With DFT (PBEsol), we obtain for Cu3AgTiTe4 (I222, #23) ((001)-plane biaxial strain: -0.8%) a CBM effective mass of 0.80 m₀.